First-principles data

compound & space group & functional & result \\
\hline
Mn$_{2}$Pd$_{9}$Te & No. 123 & r2SCAN + SOC & magnetocrystalline anisotropy constant 0.50 MJ/m³; magnetic anisotropy energy (MAE) 0.29 meV per magnetic atom; anisotropy field 1.9 T; κ (magnetic hardness) 1.23; theoretical limit of the magnetic energy product (BH)_max 83 kJ/m³; spin-only magnetisation 0.65 T \\
Sn$_{6}$SbTe$_{3}$S$_{2}$ & No. 12 & r2SCAN+rVV10 & partial DOS of S 3p states at E$_{F}$ per eV and S atom 0.18 \\